DFT results

crystal & symmetry & case & method & remark & result \\
\hline
magnesium dititanate(10-1) surface & C2/c & on: cation & r2SCAN+U & with the H2O split & adsorption energy E_ads of H2O on a surface metal or metalloid cation -2.33 eV \\
scheelite-type strontium tungstate(001) surface & - & - & r2SCAN & - & adsorption energy E_ads of H2O on a surface metal or metalloid cation -0.80 eV; adsorption energy E_ads of CO on a surface metal or metalloid cation -0.29 eV; adsorption energy difference (CO minus H2O) at a metal or metalloid cation site 0.52 eV \\